Calculations on TaBiSr2O6 in P21, No. 4 with r²SCAN yield a density-of-states mass of the electrons of 1.46 mₑ, an electron mass in the lightest direction of 0.92 mₑ, an electron mass in the heaviest direction of 2.16 mₑ, an electrons' distance to the next band at their edge of 0.38 eV, a density-of-states mass of the holes of 6.48 mₑ and a hole mass in the lightest direction of 3.76 mₑ.
With r2SCAN+rVV10, we obtain for PbHgLi2 in Fm-3m, No. 225 (remark: metallic, and in good metals electrons carry most of the heat) a Debye mean of the sound speeds of 1.44 km/s, a highest sound speed in any direction of 3.01 km/s, a lowest sound speed in any direction of 0.82 km/s, an acoustic impedance of a polycrystal of 24.0 MRayl and a least lattice thermal conductivity at 300 K by Cahill's model of 0.40 W/(m K).
Calculations on trisodium arsenide in P63/mmc, No. 194 with r2SCAN+rVV10 yield a theoretical Kane energy of the transition across the least direct gap of 4.37 eV and a theoretical height of the onset of absorption above the band gap of 0.09 eV.
With r2SCAN+rVV10, we obtain for Lu2ZnSe4 in Fd-3m a volume of 25 Å³ per atom.